| Compound | Case | Functional | Result |
|---|---|---|---|
| gaseous CHF2CN⁺ | doublet, cation of: difluoroacetonitrile | ωB97X-D3(BJ) | Hirshfeld Nα − Nβ for the C atom bearing no H 0.10; Hirshfeld Nα − Nβ for the N atom 0.48 |
| gaseous tBuOH⁺ | doublet, cation of: tert-butanol | ωB97X-D3(BJ) | Hirshfeld Nα − Nβ for the C atom bearing no H 0.16; Hirshfeld Nα − Nβ for the OH group 0.31 |